{"compound": "monoclinic HfO₂", "space_group": "P2₁/c, No. 14", "system": "Al_Hf–Hᵢ center, charge +1, spin 1/2, about C1 symmetry, nucleus: O with 3 Hf at 2.05 to 2.15 Å, 2.61 Å from the atom with the most spin", "method": "PBEsol on HSE06 geometries", "remark": "a lower, rearranged state exists; the sign means little, as η is near 1", "¹⁷O C_Q [MHz]": -1.38}
{"compound": "α-quartz SiO₂", "system": "Feᵢ, charge +2, spin 2, about C1 symmetry, nucleus: O with 2 Si at 1.67 Å and 1 Fe at 2.01 Å, 2.01 Å from the atom with the most spin, mean of 2 alike", "method": "r2SCAN on HSE06 geometries", "¹⁷O C_Q [MHz]": -4.32, "∫(ρ↑ − ρ↓) dV over the atom's Voronoi cell [electrons]": 0.067}